formula; system; functional; remark; result
dissociation of adsorbed Al(CH3)3F into adsorbed Al(CH3)3 and F on Rh(111); -; rev-vdW-DF2; "this method puts whole depositions too far uphill; a bond is so stretched that an adsorbate may be little more than its pieces; a pose with a barely broken bond is lower"; energy of reaction with all species adsorbed separately 0.13 eV
dissociation of adsorbed CH3C(O)2CHC(C)O into adsorbed CH3C(O)2CC(C)O and H on Mo(110); -; rev-vdW-DF2; not checked against measurements; energy of reaction with all species adsorbed separately 0.26 eV
HCO* → CH* + O* on Al/Ni-terminated NiAl(110); -; rev-vdW-DF2; not checked against measurements; energy of reaction with all species adsorbed separately -1.03 eV
loss of one Cl atom from adsorbed SiBrCl to the surface, forming SiBr* and Cl*, on Si-terminated MoSi2(112) in the tetragonal phase; -; optB88-vdW//rev-vdW-DF2; "not checked against measurements; the surface itself rearranges"; energy of reaction with all species adsorbed separately -0.21 eV
a-WO3 with 4.1 OH/nm² (W native oxide model); "reaction Ru(tmm)(CO)3 → Ru(tmm)(CO)2* + CO (Ru(tmm)(CO)3 = tricarbonyl(trimethylenemethane)ruthenium) at a full inhibitor layer of acetic acid (bound by AcOH + OH* → C2H3O2* + H2O; 3.4 per nm²), 1.46 nm² cell"; optB88-vdW//r2SCAN+rVV10; "not checked against measurements; one patch of a glass that a learned potential made"; "ΔEr for forming the adsorbed products from the non-interacting reactants 0.30 eV; reaction energy from the separated reactants to the separated products 0.68 eV"
reaction Al(EtCp)* → Al* + (EtCp)* on Al/Co-terminated CoAl(110); -; rev-vdW-DF2; this method puts whole depositions too far uphill; energy of reaction with all species adsorbed separately 0.39 eV
Cu(111) with 1.1 I per nm² on its terrace; etch step *CuI + *I → CuI2(g) (the Cu is an adatom, and takes I from the terrace), 0.88 nm² cell; RPBE//r2SCAN+rVV10; not checked against measurements; energy change of the surface reaction up to the adsorbed products, without desorption -0.19 eV
reaction H2* → 2 H* on Ru(0001) precovered with 1.3 PhEt per nm²; 1.59 nm² cell, PhEt: ethylbenzene; optB88-vdW//rev-vdW-DF2; not checked against measurements; energy of reaction with all species adsorbed separately -0.66 eV
non-crystalline SiO2 with 4.1 surface OH groups per square nanometer; "reaction C5H13O3Si* + H* → C5H14O3Si at a full inhibitor layer of trimethoxy(propyl)silane (bound by Si(nPr)(OMe)3 + H* → SiC5H13O2* + CH4O; 2.8 per nm²), 1.45 nm² cell"; r2SCAN+rVV10; "this method missed its lab check on layers' densities and losses; one patch of a glass that a learned potential made; the slab has a lower form"; "heat of reaction at the DFT energy level (ΔE), to adsorbed products 2.75 eV; reaction energy ΔE, products fully separated 3.75 eV; energy cost of desorbing the volatile by-product 1.00 eV"
reaction Ta((CH3)3CN)(N(CH3)2)2(NH2)* → Ta((CH3)3CN)(N(CH3)2)2(NH)* + H* on N-terminated ε-TaN(10-11); -; RPBE//rev-vdW-DF2; this method puts whole depositions too far uphill; energy of reaction with all species adsorbed separately -1.90 eV
clean (110) facet of W; "reaction Al(iBu)3 → C12H26Al* + H* (by C-H scission; Al(iBu)3 = triisobutylaluminium), 1.48 nm² cell"; rev-vdW-DF2//r2SCAN+rVV10; not checked against measurements; reaction energy from the separated reactants to the adsorbed products, with the surface annealed -3.55 eV
clean (111) facet of Pt; "reaction HfCl4 → HfCl3* + Cl* at a full inhibitor layer of acetic acid (bound by AcOH → C2H3O2* + ½ H2; 7.2 per nm²), 1.67 nm² cell"; optB88-vdW//r2SCAN+rVV10; "not checked against measurements; includes a rearrangement of the surface; the inhibitors move aside, over an unknown barrier"; ΔEr for forming the adsorbed products from the non-interacting reactants -1.69 eV
CH3F_ad → CH3_ad + F_ad on TiSi2(021) (C49 phase, Si termination, axes b > c > a); -; optB88-vdW//rev-vdW-DF2; not checked against measurements; energy of reaction with all species adsorbed separately -2.46 eV
the reaction IrF6* + AlH2* → IrF5* + AlH2F* on Ir(111); -; RPBE//rev-vdW-DF2; "this method puts whole depositions too far uphill; a bond is so stretched that an adsorbate may be little more than its pieces"; energy of reaction with all species adsorbed separately -2.76 eV
Co(CH2CHCH2)* → Co(CH2CHCH)* + H* on Co/Si-terminated CoSi(100); -; r2SCAN+rVV10//rev-vdW-DF2; "this method puts whole depositions too far uphill; the slab's lower magnetic state isn't used"; energy of reaction with all species adsorbed separately 0.53 eV
In2O3 in non-crystalline form; reaction In-O + H2O → In-OH + H-O of one molecule with one In-O bond, lowest found in a search over such bonds; rev-vdW-DF2 on r2SCAN+rVV10 geometries; "the same calculation in r2SCAN+rVV10 missed its lab check on reaction energies; a learned potential made the glass; the search is unsure in glasses with a metal; the attacked bond doesn't fully break"; ΔEr with respect to the isolated gas molecule and the empty glass host (exothermic if < 0) -0.27 eV